PBEsol ΔSCF on r2SCAN+rVV10 geometries predicts that a C atom (in C2HO3Ru; bonded to O and Ru; one of 2 alike) of the adsorbed product of the step O-Ru(C5H5)(CO)2* + H2O → O-Ru(OH)(CO)2* + CpH (earlier: RuCpEt(CO)2 binds at O-H and loses Et as C2H6) on OH-terminated α-cristobalite SiO2(101) bearing 4.9 single Si–OH groups per square nanometer (adsorbed at a surface density of 0.61 × 10¹⁴ per cm²) (remark: its lab check passed, but had no case like this; the product may have lower forms; less sure, as electrons probably drifted into a level that the hole pulls down) has a C 1s BE (vs. E_vac of the adsorbate-free surface, one-point calibration to experiment) of 293.86 eV.